First-principles data

Crystal, Space group, System, Functional, Remark, "Equilibrium activation energy of diffusion by N vacancies, from its most stable site (Ta-rich) [eV]", "Equilibrium activation energy of diffusion by N vacancies, from its most stable site (N-rich) [eV]"
tantalum nitride, P-6m2, "Au impurity, rich limits set by the pure elements or spontaneous vacancies, ignoring other compounds", RPBE on r2SCAN geometries, the same calculation in r2SCAN missed its lab check; may not be converged with the cell's size; this route is in doubt, 8.77, 14.44